DFT results

When a Si3≡Si• dangling bond near the HfSiO₄/Si(001) interface (0.5 Å into the Si from interface 2, the lower (001) face of Si against HfSiO4, total charge 0, reaction: Si-H + H2O → Si-OH + H2) is calculated with DFT-HSE06 (remark: one path at one site in one model; an end point may not be fully relaxed; not checked against measurements), the E_IS − [E(neutral passivated site) + E(H₂O, gas)] is 0.10 eV, the energy of the transition state with respect to a lone neutral passivated site and a free H₂O molecule is 1.39 eV and the product-state energy referenced to the isolated neutral passivated defect and gaseous H₂O is -0.32 eV.